First-principles data

SevenNet-0 (machine-learned potential) run on BaCaBi in I4/mmm, No. 139 finished: Voigt–Reuss–Hill shear modulus = 7.97 GPa, isotropic Young's modulus in the Voigt–Reuss–Hill (VRH) scheme = 20.83 GPa, C11 = 22.10 GPa, C12 = 9.99 GPa, C13 = 14.71 GPa, C33 = 55.24 GPa
PBE+D3 run on ordered Ge1.5Si1.5N4 in Pm, No. 6, +1% biaxial strain in the (010) plane finished: electron effective mass = 0.42 mₑ
PBE run on Ni2Cu3Al5 in P4/mmm, No. 123, +1.5% shear strain between [001] and [100] finished: electronic DOS in a window of about ±0.2 eV centered on the Fermi energy = 0.225 states/eV per atom, strain energy = 0.850 meV per atom, shearing stress (τ) = 1.493 GPa
PBEsol run on Hg4SeTe3 in P-4m2 finished: lowest zone-centre optic mode frequency (negative when imaginary) = 14.98 cm-1
PBE+D3(BJ) run on Pt3SSe5 in P3m1, No. 156, -2% biaxial strain in the (0001) plane finished: average volume per atom = 19.1 Å3/atom
r2SCAN run on ZrTaC2 in P4/mmm, No. 123 finished: Debye temperature from elastic constants = 643.7 K
PBEsol run on Au4InBi in R3, No. 146 finished: average volume per atom = 20.1 Å3/atom
LDA run on NbMoSe2Te2 in P-6m2, No. 187 (remark: doubtful: it includes the strain energy of another functional's geometry) finished: formation energy from the elements = -0.51 eV atom⁻¹
B3LYP run on In5ScN6 in Pmm2, No. 25, on the lattice of In5AlN6 finished: computed lowest direct bandgap = 1.631 eV
LDA run on zinc-blende ZnS in F-43m, No. 216, +2.4% biaxial strain in the (001) plane finished: direction-averaged hole mass mh (harmonic mean) = 0.340 mₑ, strain energy = 6.209 meV per atom; vs experimental value: unstrained ZnS (zincblende, F-43m): hole mass 0.59 m_e (300 K)
HSE06 run on ordered GeS0.5Te0.5 in Pm, No. 6, +0.8% biaxial strain in the (001) plane finished: computed band gap Eg = 0.42 eV
PBEsol run on InAlO3 in R32, No. 155, +0.75% uniaxial strain along [0001] finished: electron effective mass = 0.26 mₑ